DFT results

## Ti4CuAu3 (Pmm2)
DFT (PBEsol) results
ΔHf: -0.35 eV/atom

## Cu6Sn5 (C2/c), (112) surface
DFT (r2SCAN) results
remark: on (112), O next to Cu and Sn, H to Cu
dissociative chemisorption energy of H2O with fragments on neighbouring sites at the r²SCAN level: -0.08 eV

## Na2Ba3HgPo2Te2 (R-3m)
G0W0 from r2SCAN (with r2SCAN's spin-orbit coupling added) results
theoretical direct QP gap (G₀W₀+SOC): 2.17 eV
theoretical ΔEg (direct minus fundamental, SOC-corrected G0W0): 0.31 eV

## KZnP (P63/mmc)
hybrid DFT (HSE06) results
theoretical VBM–CBM gap: 1.76 eV